We ran PBEsol on Nb₂Fe₃Co [P6₃/mmc, hexagonal] (under 12 GPa pressure) and found that its ΔV/V_0 is -4.342 %.

When CrSCl [P3m1, trigonal] (under 2 GPa pressure) is calculated with rev-vdW-DF2, the ΔV/V_0 is -5.207 %.

When hexagonal Cr₂N (under 8 GPa pressure) is calculated with r²SCAN, the ΔV/V_0 is -2.377 %.

When Zr₄MoGa₃ [I4/mcm, tetragonal] (under 16 GPa pressure) is calculated with r²SCAN, the ΔV/V_0 is -9.544 %.

We ran r²SCAN on Co₃AsO₈ [R3̄m, rhombohedral] (under 5 GPa pressure) and found that its ΔV/V_0 is -3.590 %.

When Ba₅YC₆ [C2/m, monoclinic] (under 2 GPa pressure) is calculated with PBEsol, the ΔV/V_0 is -3.811 %.

We ran PBEsol on EuCu₂Si₂ [I4/mmm, tetragonal] (under 8 GPa pressure) and found that its ΔV/V_0 is -6.167 %.

We ran r²SCAN on Hf2Nb2WC5 [R3m] (at 1.5 GPa) and found that its ΔV/V_0 is -0.498 %.

We ran HSE06 on CuPS₃ [P4₂/mnm, tetragonal] (under 2 GPa pressure) and found that its ΔV/V_0 is -7.516 %.

We ran r²SCAN on Ti₃SbO₂ [P3̄m1, trigonal] (under 9 GPa pressure) and found that its ΔV/V_0 is -4.685 %.

We ran HSE06 on Ca₄Zr₃O₁₀ [I4/mmm, tetragonal] (under 2 GPa pressure) and found that its ΔV/V_0 is -1.266 %.

We ran r²SCAN on La₂NiSnO₆ [P4/mmm, tetragonal] (under 3 GPa pressure) and found that its ΔV/V_0 is -1.628 %.